With HSE06+D3(BJ), we obtain for Ca6N2AsP (Pmn21, no. 31) (remark: doubtful: it includes the strain energy of another functional's geometry) a mixing energy relative to Ca3NAs and Ca3NP in the Pnma structure of 1.259 meV/atom.